Simulation summary

Calculations on MoO5V [I4mm] with r²SCAN yield an enthalpy of formation of -2.2 eV/atom.

With PBE+D3(BJ), we obtain for CdMg3O6Zn2 [P3m1] (remark: doubtful: it includes the strain energy of another functional's geometry) an enthalpy of formation of -2.0 eV/atom.

Calculations on Pb2Zn3S4Se [R3m] with LDA (remark: doubtful: it includes the strain energy of another functional's geometry) yield an enthalpy of formation of -0.6 eV/atom.

Calculations on AsCuO6Sr2 [Fm-3m] with GGA-PBE (remark: doubtful: it includes the strain energy of another functional's geometry) yield an enthalpy of formation of -1.7 eV/atom.

Calculations on Sr2TiHfO6 [P4/mmm] with SevenNet-l3i5 (machine-learned potential) yield an enthalpy of formation of -3.2 eV/atom.

Calculations on CdS5Sn4 [I-4m2] with GGA-PBEsol yield an enthalpy of formation of -0.2 eV/atom.

Calculations on O3SiZn [Cm] with MACE-MPA-0 (machine-learned potential) yield an enthalpy of formation of -2.1 eV/atom. Measurements on O3SiZn (orthorhombic, Pbca) find a formation enthalpy of -2.554 eV/atom.

With PBE+D3(BJ), we obtain for Al8Se5S3 [Cm] an enthalpy of formation of -0.7 eV/atom.